Q: What does MVS give for Cu_Cr in WCr₄Ga in F-43m (substitution level 1/16)?
A: The N(E) within ~0.4 eV of EF is 0.702 states/eV per atom.